First-principles data

Q: What does HSE06+D3(BJ) give for HfPt2S2Se4 [Cm]?
A: The calculated band gap is 1.24 eV.

Q: What does DD-RSH-CAM give for Rb2Li2GeO4 [C2/m]?
A: The calculated band gap is 6.31 eV.